{"compound": "In₃Ga₂As₄Sb", "space_group": "No. 8", "system": "neutral Ga on the In site (Ga_In) (site 2 of 3), 30-atom cell, from the pure elements", "method": "LDA", "remark": "doubtful: it includes the strain energy of another functional's geometry", "defect formation energy [eV]": 0.0}
{"compound": "Nb₂WCo₉", "space_group": "No. 123", "system": "neutral W on the Co site (W_Co) (site 1 of 4), 48-atom cell, from the pure elements", "method": "PBEsol", "defect formation energy [eV]": 1.2}
{"compound": "PtSSe", "space_group": "No. 164", "system": "isolated sheet, 4 layers", "method": "rev-vdW-DF2", "ionization energy [eV]": 5.7}
{"compound": "Ta2NbWC4", "space_group": "P4mm", "system": "(110) surface, 6.6 Å film", "method": "r²SCAN", "computed band gap [eV]": 0.0}
{"compound": "Cd3Zn3TeS3Se2", "space_group": "Cm", "system": "neutral S vacancy (site 3 of 3), 36-atom cell", "method": "GW (G0W0 from r2SCAN)", "computed widest gap near the Fermi level [eV]": 2.279, "computed gap between filled and empty levels [eV]": 2.279}
{"compound": "HfPd4In3", "space_group": "I4/mmm", "method": "OFR2", "remark": "doubtful: the k-mesh, or the interpolation on it, may be too coarse", "density of states within about 0.4 eV of the Fermi level [states/eV per atom]": 0.329}
{"compound": "TaNbCSe₂", "space_group": "No. 156", "method": "MS-B86bl", "density of states within about 0.2 eV of the Fermi level [states/eV per atom]": 0.192}
{"compound": "CaMg4La5", "space_group": "P4/mmm", "method": "PET-OMat-S (machine-learned potential)", "bulk modulus [GPa]": 27}
{"compound": "FeCo₃Ga₄", "space_group": "No. 123", "method": "PET-OMat-S (machine-learned potential)", "shear modulus (Hill average) [GPa]": 70.70, "Young's modulus (Hill average) [GPa]": 186.8, "elastic constant C11 [GPa]": 224.9, "elastic constant C12 [GPa]": 153.8, "elastic constant C13 [GPa]": 142.2, "elastic constant C33 [GPa]": 237.5}
{"compound": "Ba₆Ag₅Ga", "space_group": "No. 12", "system": "substitutional Zn impurity at the Ag site (Zn_Ag) (site 3 of 3), 1 in 10", "method": "r²SCAN", "lattice constant a [Å]": 10.04, "lattice constant b [Å]": 17.27, "lattice constant c [Å]": 5.747, "mean distance from the doped site to its 14 nearest neighbours [Å]": 3.756, "change in volume per atom [%]": -0.014}
{"compound": "Cd₃ZnS₃Te", "space_group": "No. 8", "method": "PBEsol", "computed widest gap near the Fermi level [eV]": 0.232, "computed gap between filled and empty levels [eV]": 0.232}
{"compound": "SnSiGe₂(10-10) slab", "space_group": "No. 164", "system": "14.3 Å film, hydrogen-capped", "method": "r²SCAN", "ionization energy [eV]": 4.4}
{"compound": "AuInTe₂", "space_group": "No. 60", "system": "neutral Te on the In site (Te_In), 32-atom cell", "method": "HSE06+D3(BJ)", "computed widest gap near the Fermi level [eV]": 0.253, "computed gap between filled and empty levels [eV]": 0.000}
{"compound": "sodium tetrathiotantalate(100) slab", "space_group": "No. 121", "system": "9.2 Å film", "method": "r²SCAN", "electron affinity [eV]": 3.8}
{"compound": "Y₂Pt₃PdCd₂", "space_group": "No. 8", "method": "r²SCAN", "volume [Å³/atom]": 20}
{"compound": "HfZrNb3MoN6", "space_group": "Amm2", "method": "r²SCAN", "energy of formation [eV/atom]": -1.3}
{"compound": "Ca₆TiO₈", "space_group": "No. 225", "system": "neutral O monovacancy (V_O) (5-fold site), 30-atom cell, from the pure elements", "method": "MACE-MPA-0 (machine-learned potential)", "defect formation energy [eV]": 6.5}
{"compound": "RhNiZn₂", "space_group": "No. 225", "method": "PET-OMat-S (machine-learned potential)", "volume [Å³/atom]": 13}
{"compound": "Cs₂TlSb", "space_group": "No. 11", "method": "PET-MAD-S 1.6 (machine-learned potential)", "bulk modulus [GPa]": 11}
{"compound": "In3GaAl4As8", "space_group": "Cm", "system": "neutral In vacancy (site 3 of 3), 32-atom cell, from the pure elements", "method": "r²SCAN", "remark": "doubtful", "defect formation energy [eV]": 3.7}
{"compound": "Ti₅TaC₅", "space_group": "No. 2", "method": "TM", "density of states within about 0.4 eV of the Fermi level [states/eV per atom]": 0.358}
{"compound": "MgAgSn(110) slab", "space_group": "No. 216", "system": "9.1 Å film", "method": "MS-B86bl", "density of states within about 0.2 eV of the Fermi level [states/eV per atom]": 0.574}
{"compound": "Ru₂NiAl₃(101) slab", "space_group": "No. 123", "system": "8.4 Å film", "method": "PBEsol", "surface energy [J/m2]": 2.8}
{"compound": "AgZnGaSe₃", "space_group": "No. 8", "method": "SevenNet-0 (machine-learned potential)", "volume [Å³/atom]": 25}